Simulation summary

compound & space group & case & functional & volume [Å³ per atom] \\
\hline
Mg$_2$Ta$_2$O$_7$ & #227 & - & MACE-MPA-0 (machine-learned potential) & 12.5 \\
Mg$_5$NiIn & #123 & (001) biaxial strain, ε = +1.5% & PET-OMat-S (machine-learned potential) & 21.0 \\